Computed values

We ran HSEsol on a (001) thin film of silica (about 9 Å thick, with S for the outermost O) and found that its electron affinity is 3.9 eV.
When Zr substituting for Bi (site 2 of 2) in a sheet of Bi2InSbS2Te4 (1 in 4) is calculated with r²SCAN+rVV10 (remark: doubtful), the electron affinity is 4.9 eV.
We ran PBE0@PBE on the (001) surface of rock-salt AgCl (Fm-3m) (11.1 Å film) and found that its electron affinity is 3.8 eV. As measured, AgCl (Fm-3m) has an electron affinity of 3 eV.
We ran rVV10 on a wurtzite aluminum nitride(10-10) slab (P6_3mc, no. 186) (10.8 Å film) and found that its electron affinity is 3.2 eV. Experiment gives AlN (wurtzite, P63mc) an electron affinity of 1.9 eV (298 K).